Simulation summary

At the PET-OMat-S (machine-learned potential) level, Ge₂SiSnZn₈ (I4/mmm) shows a shear modulus (Hill average) of 8.57 GPa, a Young's modulus (Hill average) of 24.42 GPa, an elastic constant C11 of 63.60 GPa, an elastic constant C12 of 49.90 GPa, an elastic constant C13 of 50.24 GPa and an elastic constant C33 of 61.21 GPa. At the MACE-MPA-0 (machine-learned potential) level, Ba₂HfNbO₆ (P4/mmm) shows a shear modulus (Hill average) of 81.14 GPa, a Young's modulus (Hill average) of 207.3 GPa, an elastic constant C11 of 293.7 GPa, an elastic constant C12 of 84.16 GPa, an elastic constant C13 of 88.93 GPa and an elastic constant C33 of 286.2 GPa. According to SevenNet-l3i5 (machine-learned potential), NiCuSn8 (C222) has a shear modulus (Hill average) of 8.19 GPa, a Young's modulus (Hill average) of 23.29 GPa, a Poisson's ratio (Hill average) of 0.422, a longitudinal speed of sound in a polycrystal of 2.859 km/s, a transverse speed of sound in a polycrystal of 1.051 km/s and an elastic Debye temperature of 123.2 K. At the PET-OMAD-S (machine-learned potential) level, Hf₂MoSi₈Zr (C222) shows a shear modulus (Hill average) of 101.5 GPa and a Young's modulus (Hill average) of 246.7 GPa. According to PET-MAD-S 1.6 (machine-learned potential), TiMoCN (R3m) has a shear modulus (Hill average) of 129.0 GPa, a Young's modulus (Hill average) of 334.9 GPa, an elastic constant C11 of 425.4 GPa, an elastic constant C12 of 188.8 GPa, an elastic constant C13 of 205.9 GPa and an elastic constant C33 of 440.8 GPa. At the SevenNet-l3i5 (machine-learned potential) level, O₆Pb₂SnZr (Cm) shows a shear modulus (Hill average) of 55.29 GPa, a Young's modulus (Hill average) of 142.1 GPa, a Poisson's ratio (Hill average) of 0.285, a longitudinal speed of sound in a polycrystal of 4.779 km/s, a transverse speed of sound in a polycrystal of 2.622 km/s and an elastic Debye temperature of 353.9 K. According to r2SCAN meta-GGA, zinc-blende MgTe has a shear modulus (Hill average) of 13.62 GPa, a Young's modulus (Hill average) of 36.49 GPa and an energy relative to the wurtzite structure of 1.00 meV/atom. At the MACE-MPA-0 (machine-learned potential) level, Sc2YAlO6 (R3) shows a shear modulus (Hill average) of 81.85 GPa, a Young's modulus (Hill average) of 209.3 GPa, an elastic constant C11 of 308.9 GPa, an elastic constant C12 of 137.5 GPa, an elastic constant C13 of 92.72 GPa and an elastic constant C33 of 201.3 GPa. According to PET-OMat-S (machine-learned potential), Ge₂Pd₆Si (P-6) has a shear modulus (Hill average) of 42.05 GPa, a Young's modulus (Hill average) of 115.3 GPa, an elastic constant C11 of 211.0 GPa, an elastic constant C12 of 138.4 GPa, an elastic constant C13 of 132.2 GPa and an elastic constant C33 of 152.1 GPa. At the PET-OMat-S+D3(BJ) (machine-learned potential) level, CsRbSn2I6 (P4/mmm) shows a shear modulus (Hill average) of 7.63 GPa, a Young's modulus (Hill average) of 20.01 GPa, an elastic constant C11 of 42.82 GPa, an elastic constant C12 of 4.93 GPa, an elastic constant C13 of 4.96 GPa and an elastic constant C33 of 43.00 GPa. At the MACE-MPA-0 (machine-learned potential) level, In5PAs4 (Cm) shows a shear modulus (Hill average) of 22.26 GPa, a Young's modulus (Hill average) of 58.98 GPa, a Poisson's ratio (Hill average) of 0.325, a Vickers hardness (empirical estimate) of 3.361 GPa, a longitudinal speed of sound in a polycrystal of 4.071 km/s and a transverse speed of sound in a polycrystal of 2.073 km/s. According to PET-MAD-S 1.6 (machine-learned potential), NbTaTi2Si4 (Pmm2) has a shear modulus (Hill average) of 66.57 GPa, a Young's modulus (Hill average) of 173.4 GPa, a Poisson's ratio (Hill average) of 0.302, a longitudinal speed of sound in a polycrystal of 5.982 km/s, a transverse speed of sound in a polycrystal of 3.185 km/s and an elastic Debye temperature of 427.3 K. At the SevenNet-0 (machine-learned potential) level, Al₂CoRu (P4/mmm) shows a shear modulus (Hill average) of 55.79 GPa, a Young's modulus (Hill average) of 152.7 GPa, an elastic constant C11 of 253.3 GPa, an elastic constant C12 of 169.6 GPa, an elastic constant C13 of 168.2 GPa and an elastic constant C33 of 231.5 GPa. At the MACE-MPA-0 (machine-learned potential) level, CaOsS₃ (Pnma) shows a shear modulus (Hill average) of 31.81 GPa, a Young's modulus (Hill average) of 83.53 GPa and an energy relative to the I4/mcm structure of -40.56 meV/atom. At the PET-MAD-S 1.6 (machine-learned potential) level, Bi₇Pt₄Sb (R3) shows a shear modulus (Hill average) of 35.30 GPa, a Young's modulus (Hill average) of 93.84 GPa, an elastic constant C11 of 136.4 GPa, an elastic constant C12 of 67.88 GPa, an elastic constant C13 of 69.36 GPa and an elastic constant C33 of 137.8 GPa. According to MACE-MPA-0 (machine-learned potential), Cd₆SSe₄Te (P3m1) has a shear modulus (Hill average) of 13.44 GPa, a Young's modulus (Hill average) of 36.20 GPa, an elastic constant C11 of 57.55 GPa, an elastic constant C12 of 32.76 GPa, an elastic constant C13 of 26.08 GPa and an elastic constant C33 of 69.13 GPa. Experimentally, BN (cubic, F-43m) has a shear modulus of 405 GPa (polycrystal, 298 K). Experimentally, BN (h-BN, P63/mmc) has a Young's modulus of 84 GPa (ceramic, 298 K). According to DFT (PBE), w-BN (P63mc) has a shear modulus (Hill average) of 383.2 GPa, a Young's modulus (Hill average) of 856.5 GPa, an elastic constant C11 of 926.7 GPa, an elastic constant C12 of 129.3 GPa and an elastic constant C13 of 58.45 GPa. At the PET-MAD-S 1.6+D3(BJ) (machine-learned potential) level, HfPI (P3m1) shows a shear modulus (Hill average) of 22.04 GPa, a Young's modulus (Hill average) of 53.08 GPa, an elastic constant C11 of 96.75 GPa, an elastic constant C12 of 17.06 GPa, an elastic constant C13 of 7.53 GPa and an elastic constant C33 of 39.21 GPa. At the PET-MAD-S 1.6 (machine-learned potential) level, Mo₃N₄W (Cmce) shows a shear modulus (Hill average) of 164.0 GPa and a Young's modulus (Hill average) of 417.2 GPa. According to DFT (PBE), Cs₂Rb₂S₃Se₃ (Cm) has a shear modulus (Hill average) of 5.70 GPa, a Young's modulus (Hill average) of 14.62 GPa, a Poisson's ratio (Hill average) of 0.281, a longitudinal speed of sound in a polycrystal of 2.307 km/s and a transverse speed of sound in a polycrystal of 1.273 km/s. According to PET-MAD-S 1.6 (machine-learned potential), BGaSb₄Y₂ (Pm) has a shear modulus (Hill average) of 34.08 GPa, a Young's modulus (Hill average) of 84.50 GPa, a Poisson's ratio (Hill average) of 0.240, a longitudinal speed of sound in a polycrystal of 4.191 km/s, a transverse speed of sound in a polycrystal of 2.452 km/s and an elastic Debye temperature of 268.9 K. Measurements on Si (Fd-3m) find a shear modulus of 68.1 GPa (Voigt average of single-crystal constants) and a microindentation hardness of 1100 kgf/mm², or 10.79 GPa (293 K, as cast). Measurements on Si (diamond cubic, Fd-3m) find a Poisson's ratio of 0.28 (300 K, (100) orientation). Measurements on Si (diamond, Fd-3m) find a Young's modulus of 160 GPa. At the SCC-DFTB (tight binding) level, R8 Si (R-3) shows a shear modulus (Hill average) of 61.98 GPa, a Young's modulus (Hill average) of 154.1 GPa, an energy relative to the diamond structure of 227.3 meV/atom, a Poisson's ratio (Hill average) of 0.243 and a Vickers hardness (empirical estimate) of 9.359 GPa. At the Stillinger-Weber (force field) level, Cd₄Se₅Zn (Imm2) shows a shear modulus (Hill average) of 30.98 GPa and a Young's modulus (Hill average) of 78.49 GPa. At the PET-OMat-S (machine-learned potential) level, FeSe (P6₃mc) (remark: not the ground state) shows a shear modulus (Hill average) of 3.62 GPa, a Young's modulus (Hill average) of 10.50 GPa, an energy relative to the P63/mmc structure of 90.49 meV/atom, a Poisson's ratio (Hill average) of 0.448, a longitudinal speed of sound in a polycrystal of 2.724 km/s and a transverse speed of sound in a polycrystal of 0.833 km/s.